{"formula": "HgZnTe2", "sg": "R3m", "case": "(11-20) surface, 6.7 Å film", "xc": "HSE06", "calculated lowest direct bandgap [eV]": 1.827}
{"formula": "HfSn2GeO8", "sg": "P2/m", "xc": "mBJ", "m_h* (harmonic average over directions) [m0]": 1.931}
{"formula": "Ag", "sg": "Fm-3m, no. 225", "xc": "PBEsol", "DOS near E_F (about ±0.4 eV) [states/eV per atom]": 0.302}
{"formula": "ZrSi2", "sg": "Fddd, no. 70", "case": "neutral N_i, 36-atom simulation cell, Si-rich chemical potentials", "xc": "PET-OMat-S (machine-learned potential)", "energy of formation [eV]": 0.32}
{"formula": "chalcopyrite CuInTe2(1 1 0) surface", "case": "4.4-Å-thick slab", "xc": "LDA", "ionization potential (IP) [eV]": 4.97}
{"formula": "Ga3SeS2", "sg": "C2/m, no. 12", "case": "atomically thin sheet, 2-layer-thick film", "xc": "PET-OMat-S+D3(BJ) (machine-learned potential)", "cleaving energy [J m⁻²]": 0.28}
{"formula": "Co2ZrSi2", "sg": "Fmmm, no. 69", "case": "neutral V_Zr, -1% biaxial strain in the (110) plane of the ordered structure, 25-atom supercell, referenced to the pure elements", "xc": "PET-OMat-S (machine-learned potential)", "energy of formation [eV]": 4.02}
{"formula": "Ga2SeS", "case": "atomically thin sheet", "xc": "PBEsol", "remark": "doubtful", "EA [eV]": 3.72}